wolframite-type ScTaO4 (space group P2/c), temperature: 300 by Boltzmann equation in PET-MAD, on a structure that the potential relaxed and DFT didn't -> proportion of lattice thermal conductivity due to interband phonon tunnelling at room temperature (Boltzmann transport, machine-learned interatomic potential) 5 %, four-phonon scattering fraction for heat-carrying phonons at room temperature (BTE, MLIP) 4 %, phonon mean free path at 50% cumulative lattice thermal conductivity at room temperature (BTE, machine-learning potential) 31.8 nm
KLaF4 (space group R-3m), temperature: 300 by Boltzmann equation in PET-MAD, on a structure that the potential relaxed and DFT didn't -> proportion of lattice thermal conductivity due to interband phonon tunnelling at room temperature (Boltzmann transport, machine-learned interatomic potential) 6 %, four-phonon scattering fraction for heat-carrying phonons at room temperature (BTE, MLIP) 12 %
K2HfAs6O12 (space group P2_1/c, monoclinic), temperature: 300 by Boltzmann equation in PET-MAD, on a structure that the potential relaxed and DFT didn't -> proportion of lattice thermal conductivity due to interband phonon tunnelling at room temperature (Boltzmann transport, machine-learned interatomic potential) 48 %, four-phonon scattering fraction for heat-carrying phonons at room temperature (BTE, MLIP) 13 %, phonon mean free path at 50% cumulative lattice thermal conductivity at room temperature (BTE, machine-learning potential) 6.6 nm
Rb2PdAs2 (space group Cmcm), temperature: 300 by Boltzmann equation in PET-OMAD, on a structure that the potential relaxed and DFT didn't -> proportion of lattice thermal conductivity due to interband phonon tunnelling at room temperature (Boltzmann transport, machine-learned interatomic potential) 17 %, four-phonon scattering fraction for heat-carrying phonons at room temperature (BTE, MLIP) 20 %, phonon mean free path at 50% cumulative lattice thermal conductivity at room temperature (BTE, machine-learning potential) 7.2 nm